Simulation summary

Q: What does Boltzmann equation in PBEsol give for KLi2P (Pmmn, no. 59) (temperature: 300)?
A: The directionally averaged lattice thermal conductivity κl at 300 K from the phonon BTE with PBEsol force constants is 2.73 W/(m·K), the lattice thermal conductivity along the least conductive direction at 300 K (BTE, PBEsol) is 1.54 W/(m·K), the lattice thermal conductivity anisotropy κ_max/κ_min at 300 K (PBEsol, BTE) is 2.73, the PBEsol-BTE average phonon linewidth normalized by frequency at 300 K is 2.80 % and the coherence fraction κC/κL at 300 K (PBEsol, BTE) is 5.00 %.